compound, functional, E − E_initial [eV]
"Si defect model 526931 (atoms added: 1 Li and 1 H, atoms removed: 1 Si, net charge: −2)", PBEsol, -0.33